DFT results

compound  symmetry  case  theory  remark  surface energy [J/m²]  experiment
In2Al3As5(11-20) surface  R3m, #160  6.2 Å film  GGA-PBE  doubtful: it includes the strain energy of another functional's geometry  0.6  -
SrB6  Pm-3m  (110) surface, 5.9 Å film  GGA-PBEsol  -  3.0  -
antifluorite lithium selenide(111) surface  -  10.3 Å film  PBEsol+D3  -  0.6  -
MgCuO3(0001) surface  R-3, #148  9.1 Å film  r2SCAN+D3(BJ)  doubtful: it includes the strain energy of another functional's geometry  1.0  -
CaGa2As2(11-20) surface  R-3m, #166  8.1 Å film  rev-vdW-DF2  doubtful: it includes the strain energy of another functional's geometry  0.8  -
InAl2Sb3  Imm2  (100) surface, 6.7 Å film  PBEsol+D3(BJ)  doubtful: it includes the strain energy of another functional's geometry  0.8  -
TiWGe2Si2(110) surface  F222, #22  4.1 Å film  rev-vdW-DF2  doubtful: it includes the strain energy of another functional's geometry  1.3  -
GaAlN2(11-20) surface  P3m1, #156  7.9 Å film  PBE+D3  doubtful: it includes the strain energy of another functional's geometry  2.3  -
HInO2(100) surface  Pmn21, #31  16.7 Å film  r2SCAN+rVV10  -  1.6  -
C54 TiSi2  Fddd  (010) surface, 8.2 Å film  MACE-MPA-0 (machine-learned potential)  -  2.0  -
CoPd(11-20) surface  R-3m, #166  5.3 Å film  MACE-MPA-0 (machine-learned potential)  -  1.7  -
monteponite (cadmium oxide)  -  (110) surface plane, 11.7 Å film  MACE-MPA-0 (machine-learned potential)  -  1.1  CdO (Fm-3m): mean surface energy = 0.5 J/m² (rough surface enthalpy from heat of dissolution of powder, heat of solution calorimetry)